Calculated properties

orthorhombic MnFe2SiN4 (Pmn2_1), element: Fe
functional: r2SCAN, calibrated
⁵⁷Fe isomer shift: 0.18 mm/s

LaZrSiH (P4/nmm)
functional: r2SCAN
ρ: 5.43 g/cc
formation energy with respect to competing phases: 79 meV/atom
crystal binding energy relative to isolated atoms: 4.89 eV per atom

orthorhombic Sr2CaF6 (strontium calcium fluoride) (Immm)
functional: r2SCAN
theoretical electronic band gap: 7.65 eV

tetragonal CoAlSi (cobalt aluminum silicide) (P4mm)
functional: r2SCAN
volume: 13.4 Å^3/atom

EuB2O3F2 (P21)
functional: r2SCAN
remark: the magnetic order is undecided
largest local moment: 6.78 μB
net magnetization: 0.87 T
energy of the lowest non-ferromagnetic order relative to the ferromagnetic state: 0.0 meV per magnetic atom

LiMnFeO4 (Pmn21)
functional: r2SCAN+U
ρ: 4.46 g/cc
formation energy with respect to competing phases: 59 meV/atom

orthorhombic LiAlVO4 (lithium aluminum vanadium oxide) (Imma)
functional: r2SCAN+U
net spin moment: 0.00 μB/atom

monoclinic Tl4SnSBr4 (Pm)
functional: r2SCAN+rVV10
E_f: -0.81 eV per atom